Crystal, System, Method, Remark, Result
interfacial diffusion of Al along the N-terminated Cu(111)–TiN(111) coincidence boundary, "4:3 coincidence cell, rotation angle 30°, TiN strained by -2.4% and -2.4%", r2SCAN, this method missed its lab check; an idealized interface, "substitutional Al energy relative to the most stable Al site there 0.00 eV; relative energy of the substitutional Al–vacancy pair on Cu sites, referenced to the most stable Al state there 0.11 eV"
Al diffusion along the coincidence interface of Cu(111) with β-Si3N4(0001), "matched at 9:1 surface cells, rotated by 0°, Si3N4 strained by -0.3% and -0.3%", r2SCAN, this method missed its lab check; an idealized interface, "substitutional Al energy relative to the most stable Al site there 0.00 eV; relative energy of the substitutional Al–vacancy pair on Cu sites, referenced to the most stable Al state there 0.56 eV; relative stability of the Al interstitial/interstitialcy (energy above the lowest-energy Al state there) 0.49 eV"
Al diffusion along the coincidence interface of Cu(111) with C-terminated 3C-SiC(-1-1-1), "13:9 coincidence cell, rotation angle 13.9°, SiC strained by -1.4% and -1.4%", PBEsol, the same calculation in r2SCAN missed its lab check; an idealized interface, "substitutional Al energy relative to the most stable Al site there 0.00 eV; relative energy of the substitutional Al–vacancy pair on Cu sites, referenced to the most stable Al state there 0.44 eV"